Computed values

DFT-HSE06 predicts that the F_O-Zr_Hf associate in monoclinic HfO2 (charge 0, spin 1/2, on the O site with 3 Hf at a mean 2.08 Å, about C1 symmetry, nucleus: Hf with 7 O at 2.05 to 2.25 Å, 3.36 Å from the atom with the most spin) has a Voronoi spin population of the atom of 0.021 electrons, a l = 0 projected spin population in the atom's PAW sphere of 0.001 electrons and a d-projected spin magnetization within the atom's PAW sphere of 0.020 electrons.
DFT-r2SCAN gives an In atom (bonded to 5 O; 3.73 Å from the defect) at an O vacancy (charge 0; the missing O was bonded to 1 In and 2 Ga; nearest metals In at 1.3 Å, Ga at 1.6 Å, In at 3.5 Å, Ga at 3.5 Å and Ga at 3.5 Å) in indium gallium oxide (amorphous, 1 In per 1 Ga) (remark: not checked against measurements; a learned potential made the glass; includes a lasting rearrangement of the glass; with the core hole its sign may differ) an initial-state contribution to the In 1s binding energy shift from the average over In atoms in the defect-free film of 0.16 eV and a change in the atom's initial-state In 1s binding energy on introducing the defect of 0.12 eV.